Calculated properties

Compound; Case; Theory; Remark; O 1s BE shift vs. pristine crystal [eV]
cubic In2O3; defect pair of Sn substituting for In and the F interstitial, charge 0, on the In site with 6 O at 2.18 Å, atom: O with 1 Sn at 2.07 Å and 3 In at 2.16 to 2.28 Å, 2.1 Å from the defect; HSE06 ΔSCF on r²SCAN geometries; such values missed their lab check; 0.52